DFT results

r²SCAN gives Li2LaSe2I (space group P-3m1) a ρ of 4.56 g/cm³, a signed distance to the hull of all other phases (positive above) of 28 meV atom⁻¹ and a cohesive energy E_c of 4.01 eV/atom.
r²SCAN predicts that Cl4 Cs1 Li3 (space group I4̄m2, tetragonal) has a ρ of 2.55 g/cm³, a signed distance to the hull of all other phases (positive above) of 29 meV atom⁻¹ and a cohesive energy E_c of 3.42 eV/atom.
r²SCAN+rVV10 predicts that Al1 Cs1 H4 (space group I4₁/amd, tetragonal) has a ρ of 2.48 g/cm³, a signed distance to the hull of all other phases (positive above) of -10 meV atom⁻¹ and a cohesive energy E_c of 2.62 eV/atom.
rev-vdW-DF2 predicts that F2 I4 Ir1 (space group I4/mmm, tetragonal) has a ρ of 6.33 g/cm³, a signed distance to the hull of all other phases (positive above) of 36 meV atom⁻¹ and a DOS(E_F) of 0.42 per eV per atom.
r²SCAN+rVV10 gives Li2 O1 Sb2 Sc2 (space group I4/mmm, tetragonal) a ρ of 4.24 g/cm³, a signed distance to the hull of all other phases (positive above) of 117 meV atom⁻¹, a cohesive energy E_c of 4.40 eV/atom and a DOS(E_F) of 0.05 per eV per atom.
r²SCAN gives K1 Se2 Zr1 (space group P6₃/mmc, hexagonal) a ρ of 4.69 g/cm³, a signed distance to the hull of all other phases (positive above) of 14 meV atom⁻¹, a cohesive energy E_c of 4.47 eV/atom and a DOS(E_F) of 0.47 per eV per atom.
r²SCAN gives Ba3W6P7 (space group Amm2) a ρ of 7.37 g/cm³, a cohesive energy E_c of 5.41 eV/atom and a DOS(E_F) of 0.229 per eV per atom.
r²SCAN predicts that Ta2 Tc3 Zr1 (space group P4/mmm, tetragonal) has a ρ of 12.56 g/cm³, a cohesive energy E_c of 7.26 eV/atom and a DOS(E_F) of 0.463 per eV per atom.
r²SCAN predicts that H2 Sr1 (space group Fm3̄m, cubic) has a ρ of 2.96 g/cm³, a signed distance to the hull of all other phases (positive above) of 28 meV atom⁻¹ and a cohesive energy E_c of 2.79 eV/atom. Experiment gives H2 Sr1 (Pnma) a cohesive energy of 2.69 eV per atom. Experiment gives H2 Sr1 (orthorhombic, Pnma) a density of 3.269 g/cm³.
r²SCAN+rVV10 gives Mo2 O7 Tl2 (space group P1̄, triclinic) a ρ of 6.35 g/cm³ and a cohesive energy E_c of 5.17 eV/atom.
r²SCAN+rVV10 predicts that Y6PtBr10 (space group P-1) has a ρ of 4.82 g/cm³, a signed distance to the hull of all other phases (positive above) of -22 meV atom⁻¹ and a cohesive energy E_c of 4.66 eV/atom.
r²SCAN predicts that O2 Tc1 (space group P2₁/c, monoclinic) has a ρ of 6.67 g/cm³, a signed distance to the hull of all other phases (positive above) of -233 meV atom⁻¹ and a cohesive energy E_c of 5.65 eV/atom. In the lab, O2 Tc1 (P21/c) shows a density of 6.9 g/cm³.